Computed values

r2SCAN gives YMgAl (P-62m, hexagonal) a V/N of 23.4 Å3/atom.
HSE06 gives Ba3O2S (P-3m1) a V/N of 24.5 Å3/atom.
r2SCAN+SOC predicts that ordered Pd2In0.5Ga0.5Al2 (C2/m, monoclinic) (under uniaxial strain of -3% in the [001] direction) has a V/N of 16.5 Å3/atom.
r2SCAN predicts that MgCuAl (Imma) (at 15 GPa) has a density of states N(E) averaged over approximately EF ± 0.2 eV of 0.186 states/eV per atom.
PBEsol gives ScGaZnO4 (R3m, rhombohedral) (ε_biax = +1.5% in the (0001) plane, all other strains zero) a frequency of the lowest Γ-point optical mode (negative values denote imaginary frequencies) of 102.6 cm^-1, a ⟨ε∞⟩ of 4.508, a directionally averaged long-wavelength refractive index of 2.123 and a signed birefringence (nε − nω) of -0.021.
PBEsol gives Al4CO4 (aluminum tetraoxycarbide) (Cmc2_1, orthorhombic) (ε_biax = +1% in the (001) plane, all other strains zero) a frequency of the lowest Γ-point optical mode (negative values denote imaginary frequencies) of 152.9 cm^-1, a ⟨ε∞⟩ of 3.373 and a directionally averaged long-wavelength refractive index of 1.837. In the lab, unstrained Al4CO4 (orthorhombic) shows a refractive index of 1.985 (at 589 nm, least principal value).
PET-OMat-S (machine-learned potential) predicts that WNi2Al3 (P4/mmm, tetragonal) (remark: without LO-TO splitting) has a highest optical phonon frequency at Γ of 345 cm^-1.
r2SCAN predicts that BaAl2S4 (Cccm) has an a-axis length of 5.928 Å, a cell parameter along the b axis of 11.02 Å, a unit-cell edge length c of 11.06 Å, a density of 2.937 g/cc and an average nearest-neighbour interatomic distance of 2.398 Å.
HSE06+D3(BJ) predicts that CuYTe2 (R3m, rhombohedral) has a me* of 0.75 mₑ.
r2SCAN+D4 predicts that SrAl4O7 (strontium dialuminate) (C2/c, monoclinic) has a calculated bandgap of 4.48 eV. As measured, SrAl4O7 (C2/c) has an optical gap of 5.11 eV (powder, doped with 15% Dy3+, combustion synthesis, UV absorption).
TM predicts that InB3Sb2As2 (Amm2, orthorhombic) has a heat of formation of 0.43 eV atom⁻¹.
OFR2 gives Ti2Pt2Ni2InAl (P-4m2) (-1% uniaxial strain along [001]) a calculated bandgap of 0.00 eV.
MN15 predicts that BeZn3S4 (I-42m, tetragonal) has a calculated bandgap of 5.49 eV.
r2SCAN predicts that TeN2 (Fd-3m) (on the lattice of WN2) (remark: without LO-TO splitting) has a highest optical phonon frequency at Γ of 1189 cm^-1.
TM gives IrPd (P-6m2, hexagonal) a density of states N(E) averaged over approximately EF ± 0.2 eV of 1.700 states/eV per atom and a mean Fermi velocity ⟨vF⟩ of 2.865 10⁵ m/s.
HSEsol predicts that Sc2SiSe (C2/m, monoclinic) has a calculated bandgap of 0.00 eV.
PET-OMat-S (machine-learned potential) gives Mg4NiRh (Cmmm, orthorhombic) a heat of formation of -0.26 eV atom⁻¹.
PET-OMAD-S (machine-learned potential) gives alpha-Sn (Fd-3m) (+6.75% shear strain between [110] and [001]) an energy difference ΔE with respect to the unstrained lattice of 11.10 meV/atom and a shear stress of 1.455 GPa.
HSE06 predicts that Ba2LaNbO6 (C2/m) (remark: without LO-TO splitting) has a highest optical phonon frequency at Γ of 778 cm^-1.
HSE06 predicts that Sc3Si (Pm-3m) has a heat of formation of -0.31 eV atom⁻¹.
GFN1-xTB (tight binding) predicts that ZrS3 (P21/m) (-1.5% uniaxial strain along [010]) (remark: doubtful: it relaxed to a cell whose proportions differ from the given one's by over 8%) has a V/N of 18.9 Å3/atom.
EAM (force field) gives Ta6NiPt3 (Amm2) (-0.75% biaxial strain in the (100) plane) (remark: without LO-TO splitting) a highest optical phonon frequency at Γ of 178 cm^-1.
HSEsol+SOC predicts that BaAgZn2Ga (Imm2, orthorhombic) has a density of states N(E) averaged over approximately EF ± 0.2 eV of 0.358 states/eV per atom.
PBEsol gives CoMn (P4/mmm) (remark: doubtful: it relaxed to a cell whose proportions differ from the given one's by over 8%) a net spin moment of 0.00 Bohr magnetons per atom.